According to LAK on r2SCAN geometries, an O atom (bonded to 3 In and 1 Ga; 2.70 Å from the defect) at an O vacancy holding one H (charge +1; as H on metal; the missing O was bonded to 1 In and 2 Ga; nearest metals Ga at 1.8 Å, Ga at 2.0 Å, In at 2.6 Å, In at 3.3 Å and In at 3.3 Å) in amorphous ternary oxide containing indium and gallium in a mole ratio of 2 to 1 (remark: such values missed their lab check; a learned potential made the glass) has a quadrupole coupling C_Q of ¹⁷O of -1.62 MHz.

According to RPBE on r2SCAN geometries, an extra V atom in amorphous TiN (relaxed from the largest voids, mean over sites) (remark: not checked against measurements; a learned potential made the glass; an estimate, as the glass settled further at some sites) has a solution energy (against bulk V) of -0.05 eV.

According to DD-r2SCAN, a substitutional Tc impurity at the Si site in beta-silicon nitride (overall spin moment 1 μB when the defect charge is -2, 0 μB when it is -3, metastable arrangement when it is -3) (remark: one charge is never the lowest (negative U); a lower electronic state was found) has a mass-weighted displacement ΔQ between the charge states (-2/-3) of 3.57 amu^½ Å and a largest displacement of an atom between the charge states (-2/-3) of 0.31 Å.

At the HSE06 level, a substitutional S impurity at the As site complexed with a vacant Ga site in gallium arsenide (GaAs) (charge 0, spin 1, about Cs symmetry, nucleus: As with 4 Ga at 2.45 to 2.47 Å, 4.07 Å from the atom with the most spin, mean of 2 alike) (remark: the ground state is unsure) shows a quadrupole coupling eQVzz/h of ⁷⁵As of 10.1 MHz, a field-gradient asymmetry η of 0.81, a net spin on the atom (in its Voronoi cell) of 0.039 electrons, a net s spin on the atom (in its PAW sphere) of 0.001 electrons and a net p spin on the atom (in its PAW sphere) of 0.023 electrons.